When InGaPAs (space group Pmm2) is calculated with revTPSS (remark: doubtful: it includes the strain energy of another functional's geometry), the heat of formation is -0.22 eV/atom.